DFT results

Si(100)-(2×1), with one OH and one H on each dimer, and every OH on the same side of the row, reaction O-H* + SiCl4 → O-SiCl3* + HCl (first ligand exchange), 1.18 nm² cell | transition-state theory on r2SCAN+rVV10 (remark: this method missed its lab check on barriers) | log10 of the rate constant (s⁻¹) for reaction from the adsorbed state at 300 °C: 6.8 | log10 of the rate constant (s⁻¹) for reaction from the adsorbed state at 400 °C: 7.5
α-cristobalite SiO2(101) with 4.9 single silanols per nm², reaction O-Zr(C5H5)(NMe2)2* + H → O-Zr(C5H5)(NMe2)* + HNMe2 (ligand's removal by a hydrogen atom; following O-H* + ZrCp(NMe2)3 → O-Zr(C5H5)(NMe2)2* + HNMe2; the grafted Zr is bonded to one O of the surface), 1.63 nm² cell | transition-state theory on rev-vdW-DF2//r2SCAN+rVV10 (remark: not checked against measurements; the surface has already gained unpaired spins) | log10 of the rate constant in s⁻¹ from the adsorbed state at 100 °C: 11.4 | log10 of the rate constant in s⁻¹ from the adsorbed state at 200 °C: 11.8 | log10 of the rate constant in s⁻¹ from the adsorbed state at 300 °C: 12.0 | log10 of the rate constant in s⁻¹ from the adsorbed state at 400 °C: 12.2
otherwise H-covered Si(110), reaction Cl* + H* → HCl(g) (recombinative desorption) at two bonded surface atoms (Ge-Cl and Ge-H), 1.25 nm² cell | transition-state theory on RPBE//r2SCAN+rVV10 (remark: r2SCAN+rVV10 missed its lab check on barriers; the products lie above the transition state) | log₁₀ of the first-order rate constant for barrier crossing at 400 °C, in s⁻¹: 0.6 | log₁₀ of the first-order rate constant for barrier crossing at 600 °C, in s⁻¹: 3.5 | log₁₀ of the first-order rate constant for barrier crossing at 800 °C, in s⁻¹: 5.4 | log₁₀ of the first-order rate constant for barrier crossing at 1000 °C, in s⁻¹: 6.6